| crystal | symmetry | method | result | expt. |
|---|---|---|---|---|
| TlAgCd2F8 | Pmmm | r2SCAN meta-GGA | NN Tl–F separation 2.21 angstrom; NN Cd–F separation 2.25 angstrom; NN Ag–F separation 2.43 angstrom | - |
| Mn6AlP4 | P-6m2 | r2SCAN meta-GGA | modulus of rigidity (G) 71.4 GPa; Young's modulus 177 GPa; Poisson ratio (ν) 0.24; density 5.75 g cm⁻³; bulk modulus 112 GPa; universal anisotropic index 0.17 | - |
| ZrV2Al5 | I4/mmm | r2SCAN meta-GGA | modulus of rigidity (G) 78.4 GPa; Young's modulus 187 GPa; Poisson ratio (ν) 0.20; density 4.33 g cm⁻³; bulk modulus 103 GPa; universal anisotropic index 1.2 | - |
| PuZrN2Te | P21/m | r2SCAN meta-GGA | density of states at the Fermi level with spin-orbit coupling 0.14 per eV per atom | - |
| PrYNBr3 | C2/m | r2SCAN+rVV10 | electron effective mass along b 0.94 mₑ; m_e* (9° from [100]) 1.4 mₑ; conduction-band effective mass at 9° from the normal to the (001) plane 4.3 mₑ | - |
| Y5AgS8 | I-4 | r2SCAN meta-GGA | Bader partial charge averaged over Ag sites 0.50 e; Bader partial charge averaged over Y sites 2.02 e; Bader partial charge averaged over S sites -1.33 e | - |
| ScZrPt2 | Amm2 | r2SCAN meta-GGA | average interband dielectric loss factor ε″ over the 800–2500 nm band 44 | - |
| C14H14Cl2FeN3O3 | P-1 | r2SCAN+rVV10 | ⟨V_Bader⟩(N) 12.5 Å3; ⟨V_Bader⟩(H) 5.9 Å3; ⟨V_Bader⟩(Fe) 8.7 Å3; ⟨V_Bader⟩(C) 9.3 Å3; ⟨V_Bader⟩(O) 15.5 Å3; ⟨V_Bader⟩(Cl) 34.3 Å3 | - |
| La2Ni4PdGa3 | P-4m2 | r2SCAN meta-GGA | Bader partial charge averaged over La sites 1.52 e; Bader partial charge averaged over Ni sites -0.50 e; Bader partial charge averaged over Pd sites -0.67 e; Bader partial charge averaged over Ga sites -0.12 e | - |
| copper(I) selenide | P4_32_12 | HSE06 hybrid DFT | computed minimum vertical gap between the valence and conduction bands 1.52 eV; computed band gap in the presence of spin-orbit coupling 1.25 eV | Cu2Se (fluorite, Fm-3m): band gap 1.2 eV (300 K, direct, uncertain); Cu2Se (phase not stated): band gap 1.4 eV |
| Ag14GaSn | Amm2 | r2SCAN meta-GGA | Bader partial charge averaged over Ag sites -0.03 e; Bader partial charge averaged over Ga sites 0.17 e; Bader partial charge averaged over Sn sites 0.27 e | - |
| La3Cu4P4 | Immm | r2SCAN meta-GGA | optical absorption per unit volume of a small spherical particle in water between 400 and 700 nm 14 μm²/μm³; optical absorption per unit volume of a small spherical particle in water between 700 and 1350 nm 6.7 μm²/μm³ | - |
| CrRh2Pd | P4/mmm | r2SCAN meta-GGA | electronic DOS at the Fermi energy 0.92 per eV per atom | - |
| Rb2K2O(NO2)2 | Immm | r2SCAN shifted to the HSE06 gap | computed E_onset − E_g 0.23 eV; direct absorption onset at α = 10 μm⁻¹ 6.27 eV; optical absorption coefficient for vertical transitions at a wavelength of 589 nm 2.4 per μm; ideal solar cell efficiency η (thickness L = 0.5 μm, direct absorption) 19.9 % | - |
| Mn2GaCr3Se8 | R-3m | r2SCAN meta-GGA | cell volume per atom 21.8 A^3/atom | - |
| RaGa2As2O7 | R32 | r2SCAN meta-GGA | energy above the convex hull 0.0 meV atom⁻¹; cohesive energy 4.74 eV atom⁻¹; density 4.87 g cm⁻³; formation energy per atom including spin-orbit coupling -2.004 eV atom⁻¹ | - |
| C14H15N3OS | P2_1 | r2SCAN+rVV10 shifted to the HSE06 gap | zero-frequency electronic refractive index 1.82; ion-clamped dielectric constant 3.30; index of refraction at 589 nm 1.87; birefringence Δn at long wavelengths 0.305; 589 nm birefringence 0.355; V-number 20 | - |
| CaLa2ZrAs4 | P2/m | r2SCAN+rVV10 | ΔE_f -1.56 eV atom⁻¹ | - |
| SrGdCuSe2S | Cmcm | r2SCAN shifted to the HSE06 gap | computed E_onset − E_g 0.66 eV; direct absorption onset at α = 10 μm⁻¹ 3.25 eV; optical absorption coefficient for vertical transitions at a wavelength of 589 nm 0.00 per μm; ideal solar cell efficiency η (thickness L = 0.5 μm, direct absorption) 8.9 % | - |
| Ni3AuSi6 | R-3m | r2SCAN meta-GGA | modulus of rigidity (G) 64.9 GPa; Young's modulus 172 GPa; Poisson ratio (ν) 0.33; density 6.59 g cm⁻³; bulk modulus 165 GPa; universal anisotropic index 1.1 | - |
| BaCuGe | P-6m2 | r2SCAN meta-GGA | ΔE_f -0.41 eV atom⁻¹ | - |
| K2BaNpO5 | Immm | r2SCAN+U | magnetic moment per atom 0.00 Bohr magnetons per atom | - |
| MnNBr3 | C2/m | r2SCAN+U+rVV10 | energy above the convex hull 77 meV atom⁻¹; density 3.20 g cm⁻³ | - |
| CsPb2GaF8 | P-1 | r2SCAN meta-GGA | VB1–VB2 splitting 0.43 eV | - |